Computed values

TaMo4 (Fmmm) | PW91 | calculated energy band gap: 0.00 eV
α-CdSO4 | PW91 | calculated energy band gap: 3.09 eV
As2Sb2SeTe5, 2D form | HSE06@PBE | calculated energy band gap: 0.67 eV
Bi4I3Br (Cm) | PBE+D3(BJ) | calculated energy band gap: 0.54 eV
RbMo3Te3 (P63/m) | DFT (PBEsol) | calculated energy band gap: 0.00 eV
Na2PdH4 (I4/mmm) | HSEsol | calculated energy band gap: 3.37 eV
Cu3In2AlO6 (C2/m), (100)-oriented surface, film 14.3 angstroms in thickness | DFT (PBE) | calculated energy band gap: 0.16 eV
wurtzite MgTe, (10-10)-oriented surface, film 15.8 angstroms in thickness | HSE06@PBE | calculated energy band gap: 3.25 eV [experiment: bulk MgTe (β, wurtzite, P63mc): band gap 3.49 eV (direct)]